rhombohedral BiNbLi2O6 in R3, ordered R3 structure with 54% unlike-atom pairs
functional: GGA-PBEsol
relative energy taking the R3 atomic ordering with 46% unlike-species pairs as zero: 41.69 meV atom⁻¹

rhombohedral ordered Cd0.5Zn0.5SnO3 in R3, ordered R3 structure with 100% unlike-atom pairs
functional: MACE-MPA-0+D3(BJ) (machine-learned potential)
relative energy taking the R3 atomic ordering with 46% unlike-species pairs as zero: 7.674 meV atom⁻¹